Calculated properties

compound; space group; case; theory; remark; result
Ru; Fm-3m; Mn on Ru's site at the intrinsic stacking fault on (111); PBEsol on r2SCAN geometries; "not checked against measurements; this method finds another magnetic state"; "segregation energy at the site closest to the fault plane (negative = bound) -0.028 eV; E_seg at the most stable site near the fault, negative for binding -0.024 eV"
nickel replacing one host atom in the outermost plane of the palladium (100) surface; -; -; RPBE on rescaled rev-vdW-DF2 geometries; "the same calculation in rev-vdW-DF2 missed its lab check on pure metals; magnetic, but relaxed without spin; reference state: magnetic, but relaxed without spin"; segregation energy ΔE_seg referenced to a like site 3.9 Å beneath the surface (negative values favour this site) 0.22 eV
substitutional P on the Ta site 0.6 Å below the N-terminated ε-TaN(10-11) surface; -; off-site relaxation of P; RPBE on rescaled rev-vdW-DF2 geometries; "the same calculation in rev-vdW-DF2 missed its lab check on pure metals; reference state: metastable, as a structure with a displaced host atom lies lower"; segregation energy ΔE_seg referenced to a like site 3.7 Å beneath the surface (negative values favour this site) -4.49 eV
nickel monoaluminide; Pm-3m; Ni substituting for Al at the (110) antiphase boundary, shift vector 1/2[1-11], laterally offset from the ideal fault structure; r²SCAN; "not checked against measurements; the reference site may not be converged"; segregation energy at the site closest to the fault plane (negative = bound) -0.216 eV
ruthenium monoaluminide; Pm-3m; Ge substituting for Al at the unstable stacking fault for [001] slip on the (110) plane; RPBE on r2SCAN geometries; "not checked against measurements; the straight path's top, though a path that relaxes sideways is lower"; segregation energy at the site closest to the fault plane (negative = bound) -0.209 eV
zinc(II) selenide; F-43m; Cl_Se at the (111) CTB, rotational twin, defect charge q = +1; PBEsol on r2SCAN geometries; not checked against measurements; dopant segregation energy at the site closest to the fault plane, taken from the side of the polar fault with the lower dopant energy, negative values meaning segregation is favored -0.015 eV
SiC; F-43m; As on C's site at the coherent twin boundary on (111), a rotation twin, charge +1; r²SCAN; not checked against measurements; "dopant segregation energy at the site closest to the fault plane, taken from the side of the polar fault with the lower dopant energy, negative values meaning segregation is favored 0.020 eV; dopant segregation energy at the most favorable site near the fault, taken from the side of the polar fault with the lower dopant energy, negative values meaning segregation is favored -0.041 eV"
molybdenum; Im-3m; Mg substituting for Mo at the unstable stacking fault for 1/2[11-1] slip on (112); r²SCAN; not checked against measurements; segregation energy at the site closest to the fault plane (negative = bound) -0.432 eV
indium(III) phosphide; F-43m; Ge substituting for In at the (110) antiphase boundary, laterally displaced from the ideal structure, net charge +1 e (e > 0); r²SCAN; "not checked against measurements; the reference site may not be converged"; segregation energy at the site closest to the fault plane (negative = bound) -0.432 eV
zinc(II) oxide; P63mc; substitutional I solute on the O site at the (0001) growth fault (I1), q = +1; PBEsol on r2SCAN geometries; not checked against measurements; "dopant segregation energy at the site closest to the fault plane, taken from the side of the polar fault with the lower dopant energy, negative values meaning segregation is favored 0.005 eV; dopant segregation energy at the most favorable site near the fault, taken from the side of the polar fault with the lower dopant energy, negative values meaning segregation is favored -0.046 eV"
metallic rhodium; Fm-3m; Ca_Rh at the (111) intrinsic stacking fault; PBEsol on r2SCAN geometries; not checked against measurements; segregation energy at the site closest to the fault plane (negative = bound) -0.232 eV
C substituting for one Ta atom at a depth of 0.8 Å in Si-terminated TaSi2(10-12); -; off-site relaxation of C; BEEF-vdW on rescaled rev-vdW-DF2 geometries; "the same calculation in rev-vdW-DF2 missed its lab check on pure metals; metastable, as a structure with a displaced host atom lies over 1 eV lower; reference state: a host atom moved far off its site; reference state: metastable, as the impurity lies lower away from the site"; segregation energy ΔE_seg referenced to a like site 4.2 Å beneath the surface (negative values favour this site) -1.59 eV
gallium(III) nitride; P63mc; substitutional Ge solute on the Ga site at the (0001) growth fault (I1), q = +1; r²SCAN; not checked against measurements; "dopant segregation energy at the site closest to the fault plane, taken from the side of the polar fault with the lower dopant energy, negative values meaning segregation is favored 0.010 eV; dopant segregation energy at the most favorable site near the fault, taken from the side of the polar fault with the lower dopant energy, negative values meaning segregation is favored -0.001 eV"
Co/Si-terminated CoSi(100) with one Co atom 0.1 Å below the surface replaced by Si; -; -; rev-vdW-DF2; "this method missed its lab check on pure metals; run without spin, though it may be magnetic"; segregation energy ΔE_seg referenced to a like site 4.3 Å beneath the surface (negative values favour this site) -2.06 eV
Hf_Cu in CuAl2(001) (θ phase, Al-terminated, site depth 1.0 Å); -; -; r2SCAN+rVV10 on rescaled rev-vdW-DF2 geometries; "the same calculation in rev-vdW-DF2 missed its lab check on pure metals; a whole plane shifted sideways, so it may depend on the slab's size; reference state: a host atom moved far off its site; reference state: metastable, as a structure with a displaced host atom lies lower"; segregation energy ΔE_seg referenced to a like site 3.5 Å beneath the surface (negative values favour this site) -1.03 eV
iridium; Fm-3m; S_Ir at the (111) intrinsic stacking fault; PBEsol on r2SCAN geometries; "not checked against measurements; a lower structure may be missing"; segregation energy at the site closest to the fault plane (negative = bound) -0.347 eV